First-principles data

## luzonite Ga0.75Al0.25As (P-43m, no. 215), Cr incorporated on the Ga sublattice (Cr(Ga)), ordered alloy
HSE06 results
r_min(Cr–As), charge state q = +1: 2.44 Å
Cr off-site displacement, q = +1: 0.02 Å
r_min(Cr–As), charge state q = 0: 2.46 Å
Cr off-site displacement, q = 0: 0.13 Å
r_min(Cr–As), charge state q = -1: 2.50 Å
Cr off-site displacement, q = -1: 0.00 Å